Simulation summary

DFT-HSE06 predicts that Co on Y's site in cubic Y2O3 in Ia-3 (on the Y site with 6 O neighbours at a mean 2.28 Å, net spin 6 μB at charge +2 and 5 μB at charge +1, in a metastable form at charge +1) (remark: the same atoms are lower as another defect; the spin is unsure; a lower electronic state was found; such values missed their lab check) has a ΔE_rel at q = +2, initial geometry q = +1 of 0.97 eV, an electron–phonon coupling strength (Huang–Rhys factor) in charge state +2, from the geometry of charge state +1 of 25, an effective phonon energy ħΩ in charge state +2, along the +2/+1 configuration coordinate of 31 meV, a ΔE_rel at q = +1, initial geometry q = +2 of 1.23 eV, an electron–phonon coupling strength (Huang–Rhys factor) in charge state +1, from the geometry of charge state +2 of 30 and an effective phonon energy ħΩ in charge state +1, along the +2/+1 configuration coordinate of 35 meV.
LC-ωPBE-D3(BJ)/SMD//B3LYP-D4 predicts that the aqueous cleavage of the Si-C bond of SiF3-CH2SiH3 (a cluster model of SiC or SiCO) by F⁻ with NH4⁺ (with 3 extra water molecules treated explicitly, 1 mol L⁻¹ preassembled etchant, via an associative pathway) (remark: this method missed its lab check) has a relative Gibbs energy of the pre-reactive complex (25 °C, separated reactants as zero) of 51.9 kJ mol⁻¹, a Gibbs energy of the first transition state relative to the separated reactants (Si-F forms and Si-O forms, 25 °C) of 82.0 kJ/mol, a Gibbs free energy change for forming the intermediate adduct from the separated reactants at 25 °C of 18.9 kJ mol⁻¹, a ΔG(isolated reactants → transition state 2) for Si–C cleavage accompanied by H transfer at 25 °C of 117.4 kJ mol⁻¹ and a free energy of the product complex with respect to the isolated reactants at 25 °C of -95.1 kJ mol⁻¹.
r2SCAN molecular dynamics gives the recoil ejection of AlF from the surface of (111) surface of aluminum, initially bare, with 10.9 fluorine atoms added per square nanometer (outward-normal kick to the whole AlF group incl. shared ligands, 6 Al-Al and 1 F-Al bonds to the surface, Al 4.28 Å below the highest atom, 0.83 nm² cell, 0 K, single trajectory at 4.375 eV recoil) a backward pull on the AlF unit 13.76 fs into the trajectory of 2.35 eV/Å, a backward pull on the AlF unit 28.19 fs into the trajectory of 2.15 eV/Å, a backward pull on the AlF unit 44.61 fs into the trajectory of 2.02 eV/Å, a backward pull on the AlF unit 70.34 fs into the trajectory of 1.53 eV/Å, a backward pull on the AlF unit 119.37 fs into the trajectory of -0.32 eV/Å and a backward pull on the AlF unit 168.41 fs into the trajectory of 0.16 eV/Å.
rev-vdW-DF2 predicts that bulk diffusion of W in Ru (remark: the same calculation in r2SCAN missed its lab check) has an overall diffusion activation energy (migration plus any defect formation) of 5.26 eV.